Simulation summary

* lithium gallium ditelluride (R3m): LDA density of states within about 0.2 eV of the Fermi level 0.445 states/eV per atom, mean Fermi velocity 5.723 10⁵ m/s
* Au1 Li1 Sn1 Zn1 (F4̄3m), P = 3 GPa: PBEsol density of states within about 0.2 eV of the Fermi level 0.224 states/eV per atom, mean Fermi velocity 10.78 10⁵ m/s
* Cu1 Ni1 (Cmmm): PBE (remark: doubtful) density of states within about 0.2 eV of the Fermi level 0.911 states/eV per atom
* CdCuH2F2 (Cmmm): LDA density of states within about 0.2 eV of the Fermi level 0.240 states/eV per atom
* Ti2SiPb (P-6m2): r²SCAN+rVV10 density of states within about 0.2 eV of the Fermi level 0.535 states/eV per atom
* Cu4 Ni1 Pd1 Sn2 (Pmm2), -3% biaxial strain parallel to (001): PBE density of states within about 0.2 eV of the Fermi level 0.374 states/eV per atom
* copper(I) gallium oxide (Cmc2₁), uniaxial strain ∥ [001]: +1.6%: LDA (remark: doubtful) density of states within about 0.2 eV of the Fermi level 0.184 states/eV per atom
* N1 V1 W1 (Cm): SCAN density of states within about 0.2 eV of the Fermi level 0.702 states/eV per atom
* Mo1 N2 Ti1 (P4/mmm), P = 2.5 GPa: PBE density of states within about 0.2 eV of the Fermi level 0.570 states/eV per atom
* MnSnBi (Fmmm), -0.75% biaxial strain in the (010) plane: PBE density of states within about 0.2 eV of the Fermi level 0.612 states/eV per atom, spin polarisation near the Fermi level -18.06 %, largest spin moment on one atom 3.180 μB, energy relative to the unstrained cell 1.039 meV/atom, mean in-plane stress, positive in tension -0.812 GPa
* Cu1 Pt6 Si1 (P4/mmm), P = 1.5 GPa: PBE density of states within about 0.2 eV of the Fermi level 0.885 states/eV per atom
* Ge4 Pb3 Si1 (P4̄3m): PBEsol density of states within about 0.2 eV of the Fermi level 0.127 states/eV per atom